Calculations on monoclinic PtPdCo$_2$Si$_4$ (Pm) (-2% uniaxial strain along [010]) with DFT-PBEsol yield a DOS at the Fermi level of 0.296 states/eV per atom.

Calculations on InBP2 (R3m) (at 6 GPa) with DFT (r2SCAN) yield a DOS at the Fermi level of 0.177 states/eV per atom and a mean carrier speed at the Fermi energy of 4.859 10⁵ m/s.